DFT results

When gaseous MoO2(Me-amd) (name: (N,N'-dimethylacetamidinato)dioxomolybdenum) is calculated with ωB97M-V//ωB97X-D3(BJ), the Mo 4d contribution to the orbital from which the electron is removed in vertical ionisation is 66 %, the O 2p contribution to the orbital from which the electron is removed in vertical ionisation is 22 %, the Mo 5s contribution to the orbital from which the electron is removed in vertical ionisation is 7 % and the RMS radius of the orbital vacated by vertical ionization is 1.4 Å. When gaseous Mo(NtBu)H (name: (tert-butylimido)hydridomolybdenum) is calculated with ωB97M-V//ωB97X-D3(BJ), the Mo 4d contribution to the orbital from which the electron is removed in vertical ionisation is 48 %, the Mo 5s contribution to the orbital from which the electron is removed in vertical ionisation is 34 %, the N 2p contribution to the orbital from which the electron is removed in vertical ionisation is 8 %, the fraction of the vertically ionized orbital outside the occupied free-atom shells is 5 % and the RMS radius of the orbital vacated by vertical ionization is 1.6 Å. When gaseous MoCl5(AsH3) (name: (arsine)pentachloromolybdenum) is calculated with ωB97M-V//ωB97X-D3(BJ), the Mo 4d contribution to the orbital from which the electron is removed in vertical ionisation is 62 %, the Cl 3p contribution to the orbital from which the electron is removed in vertical ionisation is 35 % and the RMS radius of the orbital vacated by vertical ionization is 1.7 Å. We ran ωB97M-V//ωB97X-D3(BJ) on gaseous MoF2Cl3 (name: trichlorodifluoromolybdenum) and found that its Mo 4d contribution to the orbital from which the electron is removed in vertical ionisation is 55 %, its Cl 3p contribution to the orbital from which the electron is removed in vertical ionisation is 40 % and its RMS radius of the orbital vacated by vertical ionization is 1.7 Å. When gaseous MoCpCl(CO) (name: carbonylchloro(cyclopentadienyl)molybdenum) is calculated with ωB97M-V//ωB97X-D3(BJ), the Mo 4d contribution to the orbital from which the electron is removed in vertical ionisation is 58 %, the C 2p contribution to the orbital from which the electron is removed in vertical ionisation is 16 %, the Cl 3p contribution to the orbital from which the electron is removed in vertical ionisation is 12 %, the O 2p contribution to the orbital from which the electron is removed in vertical ionisation is 6 % and the RMS radius of the orbital vacated by vertical ionization is 1.8 Å. We ran ωB97M-V//ωB97X-D3(BJ) on gaseous MoCl4(NCMe)2 (name: bis(acetonitrile)tetrachloromolybdenum) and found that its Mo 4d contribution to the orbital from which the electron is removed in vertical ionisation is 63 %, its Cl 3p contribution to the orbital from which the electron is removed in vertical ionisation is 30 %, its C 2p contribution to the orbital from which the electron is removed in vertical ionisation is 5 % and its RMS radius of the orbital vacated by vertical ionization is 1.8 Å. We ran ωB97M-V//ωB97X-D3(BJ) on gaseous Mo(C4H6)(CO)3 (name: (butadiene)tricarbonylmolybdenum) and found that its Mo 4d contribution to the orbital from which the electron is removed in vertical ionisation is 65 %, its O 2p contribution to the orbital from which the electron is removed in vertical ionisation is 16 %, its C 2p contribution to the orbital from which the electron is removed in vertical ionisation is 15 % and its RMS radius of the orbital vacated by vertical ionization is 1.8 Å. When gaseous Mo(O)H2 (name: dihydridooxomolybdenum) is calculated with ωB97M-V//ωB97X-D3(BJ), the Mo 4d contribution to the orbital from which the electron is removed in vertical ionisation is 60 %, the Mo 5s contribution to the orbital from which the electron is removed in vertical ionisation is 23 %, the H 1s contribution to the orbital from which the electron is removed in vertical ionisation is 10 %, the O 2p contribution to the orbital from which the electron is removed in vertical ionisation is 4 % and the RMS radius of the orbital vacated by vertical ionization is 1.4 Å. We ran ωB97M-V//ωB97X-D3(BJ) on gaseous MoCl2(PMe3)2 (name: dichlorobis(trimethylphosphine)molybdenum) (remark: a ground state's spin is unsure) and found that its Mo 4d contribution to the orbital from which the electron is removed in vertical ionisation is 75 %, its Cl 3p contribution to the orbital from which the electron is removed in vertical ionisation is 23 % and its RMS radius of the orbital vacated by vertical ionization is 1.6 Å. When gaseous MoCpMe(CO)3 (name: tricarbonyl(cyclopentadienyl)(methyl)molybdenum) is calculated with ωB97M-V//ωB97X-D3(BJ), the Mo 4d contribution to the orbital from which the electron is removed in vertical ionisation is 62 %, the O 2p contribution to the orbital from which the electron is removed in vertical ionisation is 17 %, the C 2p contribution to the orbital from which the electron is removed in vertical ionisation is 16 % and the RMS radius of the orbital vacated by vertical ionization is 1.8 Å. We ran ωB97M-V//ωB97X-D3(BJ) on gaseous MoOClBr (name: bromochlorooxomolybdenum) and found that its Mo 4d contribution to the orbital from which the electron is removed in vertical ionisation is 62 %, its Br 4p contribution to the orbital from which the electron is removed in vertical ionisation is 21 %, its Cl 3p contribution to the orbital from which the electron is removed in vertical ionisation is 15 % and its RMS radius of the orbital vacated by vertical ionization is 1.7 Å. We ran ωB97M-V//ωB97X-D3(BJ) on gaseous MoO2(OH) (name: hydroxodioxomolybdenum) and found that its Mo 4d contribution to the orbital from which the electron is removed in vertical ionisation is 56 %, its O 2p contribution to the orbital from which the electron is removed in vertical ionisation is 20 %, its Mo 5s contribution to the orbital from which the electron is removed in vertical ionisation is 18 %, its fraction of the vertically ionized orbital outside the occupied free-atom shells is 6 % and its RMS radius of the orbital vacated by vertical ionization is 1.4 Å. We ran ωB97M-V//ωB97X-D3(BJ) on gaseous Mo(iPrCp)2 (name: bis(isopropylcyclopentadienyl)molybdenum) and found that its Mo 4d contribution to the orbital from which the electron is removed in vertical ionisation is 80 %, its C 2p contribution to the orbital from which the electron is removed in vertical ionisation is 19 % and its RMS radius of the orbital vacated by vertical ionization is 1.6 Å. We ran ωB97M-V//ωB97X-D3(BJ) on gaseous Mo(iPrCp) (name: (isopropylcyclopentadienyl)molybdenum) and found that its Mo 4d contribution to the orbital from which the electron is removed in vertical ionisation is 39 %, its C 2p contribution to the orbital from which the electron is removed in vertical ionisation is 29 %, its Mo 5s contribution to the orbital from which the electron is removed in vertical ionisation is 25 %, its fraction of the vertically ionized orbital outside the occupied free-atom shells is 6 % and its RMS radius of the orbital vacated by vertical ionization is 2.0 Å. We ran ωB97M-V//ωB97X-D3(BJ) on gaseous MoH2 (name: molybdenum dihydride) and found that its Mo 4d contribution to the orbital from which the electron is removed in vertical ionisation is 55 %, its Mo 5s contribution to the orbital from which the electron is removed in vertical ionisation is 36 %, its H 1s contribution to the orbital from which the electron is removed in vertical ionisation is 6 % and its RMS radius of the orbital vacated by vertical ionization is 1.5 Å. When gaseous MoCp(OMe)2 (name: (cyclopentadienyl)dimethoxomolybdenum) is calculated with ωB97M-V//ωB97X-D3(BJ) (remark: spin-contaminated), the Mo 4d contribution to the orbital from which the electron is removed in vertical ionisation is 71 %, the O 2p contribution to the orbital from which the electron is removed in vertical ionisation is 15 %, the C 2p contribution to the orbital from which the electron is removed in vertical ionisation is 8 % and the RMS radius of the orbital vacated by vertical ionization is 1.5 Å.